Formula, Symmetry, Functional, Result
Ca2EuIrO6, R-3, HSE, "calculated smallest direct band-gap energy E_g,dir 1.34 eV"
ordered AgAlTe0.5Se1.5, #5, r²SCAN+rVV10, mean Bader charge on silver atoms 0.30 e; mean Bader charge on aluminum atoms 2.18 e; mean Bader charge on tellurium atoms -1.09 e; mean Bader charge on selenium atoms -1.29 e
In3Ga2Bi4, #12, r²SCAN+rVV10, "energy width ΔE of the hyperbolic window 0.00 eV; mean ε2 over 800–2500 nm (interband only, no Drude term) 72"
C12H16Cs2N12O16Zn, C2/m, r²SCAN+rVV10, Cs 5p orbital occupancy per atom 6.0; centre of gravity of the occupied Cs 5p states with respect to the top of the valence band -5.12 eV; Zn 3d orbital occupancy per atom 10; centre of gravity of the occupied Zn 3d states with respect to the top of the valence band -3.51 eV; C 2p orbital occupancy per atom 1.8; centre of gravity of the occupied C 2p states with respect to the top of the valence band -6.34 eV
Ta6RhIr, #200, r²SCAN, mean Bader charge on tantalum atoms 0.69 e; mean Bader charge on rhodium atoms -1.82 e; mean Bader charge on iridium atoms -2.34 e
Nb6Ru2Al, C2/m, r²SCAN, Nb 4d orbital occupancy per atom 4.2; DOS-weighted average of E − E_F over occupied Nb 4d states -2.14 eV; Ru 4d orbital occupancy per atom 7.3; DOS-weighted average of E − E_F over occupied Ru 4d states -2.70 eV; Al 3p orbital occupancy per atom 2.2; DOS-weighted average of E − E_F over occupied Al 3p states -2.99 eV
MgPd, #123, r²SCAN, electric field gradient (EFG) V_zz at magnesium nuclei 0.31 ×10²¹ V/m²; (V_xx − V_yy)/V_zz at the Mg site 0.00; abs(C_Q) for Mg 1.48 MHz; highest NQR transition frequency for Mg 0.445 MHz; electric field gradient (EFG) V_zz at palladium nuclei -1.11 ×10²¹ V/m²; (V_xx − V_yy)/V_zz at the Pd site 0.00
Sc6Zn3Ga, #11, r²SCAN, closest Sc–Zn contact distance 2.73 Å; closest Sc–Ga contact distance 2.74 Å; Sc–Sc nearest-neighbor distance 2.96 Å
SrNiO3, #221, r²SCAN+U, unscreened Drude plasma frequency ħω_p 3.63 eV; position of the lowest plasmon resonance 3.99 eV; width of the transparent region above the plasmon frequency 0.00 eV; plasmonic quality factor −ε_1/ε_2 at 633 nm 0.53; absorptance averaged over the solar spectrum in the opaque limit 48 %; luminous transmittance T_lum for a 10 nm thin film 64 %
C13H15N2O5PS, #2, r²SCAN+rVV10, O 2p orbital occupancy per atom 4.4; centre of gravity of the occupied O 2p states with respect to the top of the valence band -3.93 eV; N 2p orbital occupancy per atom 3.5; centre of gravity of the occupied N 2p states with respect to the top of the valence band -4.84 eV; S 3p orbital occupancy per atom 4.6; centre of gravity of the occupied S 3p states with respect to the top of the valence band -1.05 eV
SrCuVO4(OH), #19, r²SCAN+U, electric field gradient (EFG) V_zz at strontium nuclei 4.02 ×10²¹ V/m²; (V_xx − V_yy)/V_zz at the Sr site 0.25; abs(C_Q) for Sr 29.7 MHz; highest NQR transition frequency for Sr 4.92 MHz; electric field gradient (EFG) V_zz at copper nuclei -15.4 ×10²¹ V/m²; (V_xx − V_yy)/V_zz at the Cu site 0.51
KIn2I3, #139, r²SCAN+rVV10, mean K Bader volume 22.4 Å3; mean In Bader volume 32.7 Å3; mean I Bader volume 53.8 Å3
W6AlGe, #200, r²SCAN, intensity reflection coefficient at 450 nm 56 %; intensity reflection coefficient at 550 nm 57 %; intensity reflection coefficient at 633 nm 55 %; intensity reflection coefficient at 650 nm 56 %
Na3MnPu2Se6, C2/m, r²SCAN+rVV10, DOS-weighted average of E − E_F over occupied Se 4p states -2.60 eV
Sr3Pd, Pnma, r²SCAN, cell volume per atom 39.4 Å³ per atom
CsHg2(NO3)2, #2, r²SCAN, cell volume per atom 20.4 Å³ per atom
Sr2IrIn3, #194, r²SCAN, electric field gradient (EFG) V_zz at strontium nuclei 4.49 ×10²¹ V/m²; (V_xx − V_yy)/V_zz at the Sr site 0.00; abs(C_Q) for Sr 33.1 MHz; highest NQR transition frequency for Sr 5.52 MHz; electric field gradient (EFG) V_zz at indium nuclei -13.7 ×10²¹ V/m²; (V_xx − V_yy)/V_zz at the In site 0.12
Ca3TaNb3N8, #166, r²SCAN, stiffness matrix element C11 419 GPa; stiffness matrix element C12 95.8 GPa; stiffness matrix element C13 79.0 GPa; stiffness matrix element C33 329 GPa; stiffness matrix element C44 109 GPa; stiffness matrix element C14 -15.5 GPa
HfTiMo, #38, r²SCAN, cell volume per atom 18.2 Å³ per atom
Mg3Au12Ga, #123, r²SCAN, DOS(E_F) 0.30 per eV per atom
RbNa2LaBr6, #146, r²SCAN+rVV10 shifted to the HSE06 gap, refractive index n (λ → ∞) 1.69; high-frequency relative permittivity 2.86; refractive index at 589 nm 1.72; long-wavelength refractive-index anisotropy 0.003; Δn at 589 nm 0.003; Abbe number V_d 37
TlFeBr3, Pnma, r²SCAN+U+rVV10, electron effective mass m* 1.80 mₑ
Co5ZnGa4, #123, r²SCAN, stiffness matrix element C11 239 GPa; stiffness matrix element C12 120 GPa; stiffness matrix element C13 115 GPa; stiffness matrix element C33 258 GPa; stiffness matrix element C44 123 GPa; stiffness matrix element C66 125 GPa
Lu2OsB6, #55, r²SCAN, Lu 5d orbital occupancy per atom 2.1; DOS-weighted average of E − E_F over occupied Lu 5d states -4.64 eV; Lu 4f orbital occupancy per atom 14; DOS-weighted average of E − E_F over occupied Lu 4f states -4.55 eV; Os 5d orbital occupancy per atom 6.7; DOS-weighted average of E − E_F over occupied Os 5d states -3.91 eV